Calculated properties

DFT-PBEsol predicts that Bi substituting for Sb (site 3 of 3) in In2Al4As3Sb3 in P3m1 (1 in 12) has a calculated energy of the lowest unoccupied state relative to the highest occupied state of 0.000 eV.
DFT-HSE06 gives Ga substituting for Hg (site 6 of 7) in Hg7Se3Te4 in Cm (1 in 21) a calculated energy of the lowest unoccupied state relative to the highest occupied state of 0.000 eV.
DFT-HSE06 gives indium on the lead site (In_Pb) (site 2 of 4) in ordered Pb2CdSe1.5Te1.5 in Cm, #8 (1 in 12) a calculated energy of the lowest unoccupied state relative to the highest occupied state of 0.000 eV.
r2SCANh gives a neutral Sn-on-S antisite in RaAg2SnS4 in I222 (32-atom cell) a calculated energy of the lowest unoccupied state relative to the highest occupied state of 0.581 eV.
DFT-HSE06 predicts that a neutral vacant selenium site (Va_Se) in Mo3VS6Se2 in P-6m2, #187 (36-atom cell) has a calculated energy of the lowest unoccupied state relative to the highest occupied state of 0.000 eV.
DFT-r2SCAN predicts that Ag2HgSnS2Se2 in C2 has a calculated energy of the lowest unoccupied state relative to the highest occupied state of 0.128 eV.
HSE06+D3(BJ) gives molybdenum on the phosphorus site (Mo_P) in PNF2 in Cmc21, #36 (1 in 8) a calculated energy of the lowest unoccupied state relative to the highest occupied state of 2.280 eV, a total spin moment per cell of 1 μB and a largest on-site spin moment of 0.806 μB.
DFT-r2SCAN gives aluminum on the zinc site (Al_Zn) (site 2 of 3) in Mg2Zn5O7 in R-3m, #166 (20% Al) a calculated energy of the lowest unoccupied state relative to the highest occupied state of 0.000 eV.